First-principles data

compound, space group, theory, remark, Cs2PbF6–K2PbF6 mixing energy (P-3m1 endmembers as reference) [meV per atom]
CsKPbF6, P3m1, SevenNet-0 (machine-learned potential), doubtful: the cell and its end members may not have kept one structure, 10.42